First-principles data

According to r²SCAN, orthorhombic AlMgSr (space group Imm2, #44) has an average Bader volume of Sr of 22.4 Å³, an average Bader volume of Mg of 16.1 Å³ and an average Bader volume of Al of 47.6 Å³.